Within PET-OMat-S (machine-learned potential), Sr6PtBi2 (P-62m) is found to have an enthalpy of formation of -0.7 eV/atom.

Au substituting for Pt (next to 8 Co and 4 Pt) in Co4Pt5 (I4/mmm) (1 in 15) was studied in r2SCAN meta-GGA, where its density of electronic states g(E) within roughly 0.4 eV on either side of the Fermi level equals 0.728 states/eV per atom, its degree of spin polarisation around EF equals -55.04 % and its maximum site-projected spin moment equals 2.159 Bohr magnetons.

Within r2SCAN+D3(BJ)-ATM, the MoO2(110) surface (Fm-3m) (8.7 Å slab) is found to have a net magnetic moment μ of 0.7 Bohr magnetons per atom.

the TaNb5W2(100) surface (I4/mmm) (6.9 Å slab) was studied in GGA-PBEsol, where its density of electronic states g(E) within roughly 0.2 eV on either side of the Fermi level equals 1.119 states/eV per atom.

Within SevenNet-l3i5 (machine-learned potential), KPbP (P6_3mc) is found to have a cell volume per atom of 34 Å^3/atom.

Neutral interstitial O in BaSr3Pd (Pm-3m) (calculated in a cell of 35 atoms) was studied in HSE06 hybrid DFT, where its density of electronic states g(E) within roughly 0.4 eV on either side of the Fermi level equals 0.666 states/eV per atom.

Cl replacing Br in RbZn2BO3Br2 (R32) (1 of 8 replaced) was studied in DFT-LDA (remark: doubtful: it includes the strain energy of another functional's geometry), where its ΔE_sub equals -0.2 eV.

H replacing O (next to 4 Ca) in pyrochlore Ca2Ta2O7 (1 of 28 replaced) was studied in r2SCAN meta-GGA (remark: doubtful: the moment doesn't fit the electron count, so bands are partly filled on this k-mesh), where its net spin magnetization integrated over the cell equals 0.774 Bohr magnetons and its maximum site-projected spin moment equals 0.133 Bohr magnetons.

In2Te (C2/m) was studied in GGA-PBEsol, where its cell volume per atom equals 29 Å^3/atom.

A neutral Se vacancy in Li2MnSnSe4 (I-4) (32-atom cell) was studied in r2SCAN+rVV10, where its net spin magnetization integrated over the cell equals 0.000 Bohr magnetons and its maximum site-projected spin moment equals 4.434 Bohr magnetons.

I replacing Te (site 2 of 8) in Hg5Zn3Te8 (P1) (1 of 16 replaced) was studied in HSE06 hybrid DFT, where its calculated largest eigenvalue gap in the neighborhood of the Fermi level equals 0.559 eV and its calculated occupied-unoccupied gap equals 0.000 eV.

Within MACE-MPA-0 (machine-learned potential), the In2GaAsSb2(100) surface (I-4m2) (4.4 Å slab) is found to have a γ_surf of 0.4 J m-2.

the Ir2Pt(0001) surface (P-3m1) (13.4 Å slab) was studied in HSE06 hybrid DFT (remark: doubtful: it includes the strain energy of another functional's geometry), where its γ_surf equals 3.1 J m-2.

LaCr2Si2C (P4/mmm) was studied in GGA-PBEsol, where its density of electronic states g(E) within roughly 0.4 eV on either side of the Fermi level equals 0.742 states/eV per atom.

Within SOGGA, Au replacing Cu (site 2 of 2) in Cu3In (I4/mmm) (1 of 24 replaced) (remark: doubtful: it includes the strain energy of another functional's geometry) is found to have a ΔE_sub of -0.2 eV.

A neutral Bi monovacancy in Bi2Pd (Pa-3) (Bi-rich environment, 24 atoms per supercell) was studied in r2SCAN meta-GGA, where its ΔEf equals 1.5 eV.